Pd4Cu2S in #123 | r²SCAN | avg. imaginary dielectric constant from band-to-band transitions (800–2500 nm) 38.2 | average C_abs/V of a small sphere in water (λ = 700–1350 nm) 4.3 μm² per μm³ | average C_abs/V of a small sphere in water (λ = 400–700 nm) 17.5 μm² per μm³
Zr2Ti2Mo in #166 | r²SCAN | avg. imaginary dielectric constant from band-to-band transitions (800–2500 nm) 40.2 | average C_abs/V of a small sphere in water (λ = 700–1350 nm) 4.3 μm² per μm³ | average C_abs/V of a small sphere in water (λ = 400–700 nm) 11.0 μm² per μm³
LiSc2Cu in #216 | r²SCAN | avg. imaginary dielectric constant from band-to-band transitions (800–2500 nm) 51.7 | average C_abs/V of a small sphere in water (λ = 700–1350 nm) 3.5 μm² per μm³ | average C_abs/V of a small sphere in water (λ = 400–700 nm) 21.4 μm² per μm³
TiTaRe2 in #225 | r²SCAN | avg. imaginary dielectric constant from band-to-band transitions (800–2500 nm) 20.6 | average C_abs/V of a small sphere in water (λ = 700–1350 nm) 5.9 μm² per μm³ | average C_abs/V of a small sphere in water (λ = 400–700 nm) 10.4 μm² per μm³
Ta2Zn3Al14Si in #12 | r²SCAN | avg. imaginary dielectric constant from band-to-band transitions (800–2500 nm) 93.5 | average C_abs/V of a small sphere in water (λ = 700–1350 nm) 2.1 μm² per μm³ | average C_abs/V of a small sphere in water (λ = 400–700 nm) 6.8 μm² per μm³
TaC in #194 | r2SCAN+rVV10 | avg. imaginary dielectric constant from band-to-band transitions (800–2500 nm) 67.1 | average C_abs/V of a small sphere in water (λ = 700–1350 nm) 3.1 μm² per μm³ | average C_abs/V of a small sphere in water (λ = 400–700 nm) 23.2 μm² per μm³
Ta2Zn3Al14Ge in #129 | r²SCAN | avg. imaginary dielectric constant from band-to-band transitions (800–2500 nm) 110.5 | average C_abs/V of a small sphere in water (λ = 700–1350 nm) 1.9 μm² per μm³ | average C_abs/V of a small sphere in water (λ = 400–700 nm) 8.3 μm² per μm³
Ti4CO3 in #221 | r²SCAN | avg. imaginary dielectric constant from band-to-band transitions (800–2500 nm) 42.5 | average C_abs/V of a small sphere in water (λ = 700–1350 nm) 2.4 μm² per μm³ | average C_abs/V of a small sphere in water (λ = 400–700 nm) 41.5 μm² per μm³
Cu37Ga9Si6 in #160 | r²SCAN | avg. imaginary dielectric constant from band-to-band transitions (800–2500 nm) 63.3 | average C_abs/V of a small sphere in water (λ = 700–1350 nm) 2.8 μm² per μm³ | average C_abs/V of a small sphere in water (λ = 400–700 nm) 13.4 μm² per μm³
TiW7 in #229 | r²SCAN | avg. imaginary dielectric constant from band-to-band transitions (800–2500 nm) 36.3 | average C_abs/V of a small sphere in water (λ = 700–1350 nm) 4.1 μm² per μm³ | average C_abs/V of a small sphere in water (λ = 400–700 nm) 11.8 μm² per μm³
YC in #12 | r2SCAN+rVV10 | avg. imaginary dielectric constant from band-to-band transitions (800–2500 nm) 23.7 | average C_abs/V of a small sphere in water (λ = 700–1350 nm) 9.6 μm² per μm³ | average C_abs/V of a small sphere in water (λ = 400–700 nm) 24.2 μm² per μm³
MnHf2S4 in #227 | r²SCAN | avg. imaginary dielectric constant from band-to-band transitions (800–2500 nm) 11.3 | average C_abs/V of a small sphere in water (λ = 700–1350 nm) 21.0 μm² per μm³ | average C_abs/V of a small sphere in water (λ = 400–700 nm) 10.8 μm² per μm³
Li2PtIn in #129 | r²SCAN | avg. imaginary dielectric constant from band-to-band transitions (800–2500 nm) 33.1 | average C_abs/V of a small sphere in water (λ = 700–1350 nm) 3.7 μm² per μm³ | average C_abs/V of a small sphere in water (λ = 400–700 nm) 24.2 μm² per μm³
ScCu3Ga2 in #194 | r²SCAN | avg. imaginary dielectric constant from band-to-band transitions (800–2500 nm) 42.4 | average C_abs/V of a small sphere in water (λ = 700–1350 nm) 4.4 μm² per μm³ | average C_abs/V of a small sphere in water (λ = 400–700 nm) 16.1 μm² per μm³
Ba2LaZnTe2 in #164, wavelength: 633, thickness: 10 | r²SCAN | avg. imaginary dielectric constant from band-to-band transitions (800–2500 nm) 13.2
Na8PdGa in #129 | r²SCAN | avg. imaginary dielectric constant from band-to-band transitions (800–2500 nm) 8.5 | average C_abs/V of a small sphere in water (λ = 700–1350 nm) 2.4 μm² per μm³ | average C_abs/V of a small sphere in water (λ = 400–700 nm) 108.2 μm² per μm³